Calculated properties

rutile GeO₂ [#136], N-on-O substitution, M_tot = 1 μ_B at q = +4, M_tot = 0 μ_B at q = +3, metastable state at q = +3 by HISS (remark: it has rearranged away from the named sites; the same atoms are lower as another defect; one charge is never the lowest (negative U)) → ΔQ (+4/+3) 2.49 amu^½ Å, max. atomic displacement, +4/+3 0.22 angstrom
an N vacancy near the interface of Al2O3 on Al0.25Ga0.75N(0001), 3.5 Å into the Al0.25Ga0.75N from interface 2, the N face, (000-1), of Al0.25Ga0.75N against Al2O3, at a site bonded to 4 Ga by HSE (remark: one site in one model; this method missed its lab check; includes rebonding) → ΔQ (+1/-1) 6.4 amu^½ Å
hexagonal GaN, Fe-on-Ga substitution paired with a vacant Ga site, spin magnetic moments of 2 and 3 μB in charge states 0 and -1, respectively by DD-r2SCAN (remark: the spin is unsure; may be a broken-symmetry spin state) → ΔQ (0/-1) 1.71 amu^½ Å, max. atomic displacement, 0/-1 0.12 angstrom
4H-SiC [#186], vanadium-on-Si substitution paired with a vacant Si site, on a hexagonal Si lattice site and a quasi-cubic Si lattice site, respectively, total spin moment 1 μB in the 0 charge state and 2 μB in the -1 charge state by DD-r2SCAN (remark: the same atoms are lower as another defect; the spin is unsure; may be a broken-symmetry spin state) → ΔQ (0/-1) 0.70 amu^½ Å, max. atomic displacement, 0/-1 0.07 angstrom
oxygen interstitial (O_i) in the vicinity of the SiO₂–4H-SiC(11̄00) interface, bonded to 1 C + 1 Si at q = 0 and to 4 Si at q = -2, 4H-SiC, 5.5 Å from interface 2 by HSE (remark: one site in one model; its depth differs with its charge; this method missed its lab check; includes rebonding) → ΔQ (0/-2) 10.2 amu^½ Å
c-Si, Au at a substitutional site paired with a Si interstitial, M_tot = 1 μ_B at q = 0, M_tot = 0 μ_B at q = -1, metastable state at q = 0 by HISS (remark: it has rearranged away from the named sites; one charge is never the lowest (negative U)) → ΔQ (0/-1) 16.62 amu^½ Å, max. atomic displacement, 0/-1 1.13 angstrom
zinc-blende GaAs, Sb-on-Ga substitution, spin magnetic moments of 1 and 0 μB in charge states +1 and 0, respectively by HSE → ΔQ (+1/0) 4.23 amu^½ Å, max. atomic displacement, +1/0 0.21 angstrom
HfZrO4 [Pc], vacancy of O next to interstitial H, on the O site with 2 Hf + 1 Zr neighbours at a mean 2.11 Å, net spin 1 μB at charge +2 and 0 μB at charge +1, in a metastable form at charge +2 by HSE (remark: one charge is never the lowest (negative U); the pair isn't bound at some charges) → ΔQ (+2/+1) 3.15 amu^½ Å, max. atomic displacement, +2/+1 0.16 angstrom
monoclinic ZrO₂, As-on-O substitution, O site with 3 Zr ligands, mean bond length 2.09 Å, net spin moment 0 μB when the charge is +5 and 1 μB when it is +4, metastable geometry at charge +4 by HISS (remark: it has rearranged away from the named sites; one charge is never the lowest (negative U)) → ΔQ (+5/+4) 2.65 amu^½ Å, max. atomic displacement, +5/+4 0.18 angstrom
In interstitial near the amorphous Al₂O₃/amorphous InGaZn₄O₇ interface, 4.5 Å into the amorphous Al2O3 from interface 2, bonded to 6 O at charge +3, bonded to 1 Al + 1 O at charge +1 by HSE (remark: one site in one model; one charge is only metastable; this method missed its lab check; includes rebonding) → ΔQ (+3/+1) 11.0 amu^½ Å
substitutional In on an Al site near the amorphous Al₂O₃/amorphous InGa₃Zn₂O₈ interface, a-Al₂O₃ side, 2.3 Å from interface 2, site with 4 O nearest neighbors by HSE (remark: one site in one model; a metastable level; involves a charge at which the stack's own anions bond to each other; this method missed its lab check; includes rebonding) → ΔQ (+2/+1) 9.1 amu^½ Å
anatase TiO2 [I41/amd], N on O's site, net spin 1 μB at charge +4 and 2 μB at charge +3, in a metastable form at charge +4 by HISS (remark: it has rearranged away from the named sites; one charge is never the lowest (negative U)) → ΔQ (+4/+3) 5.66 amu^½ Å, max. atomic displacement, +4/+3 0.91 angstrom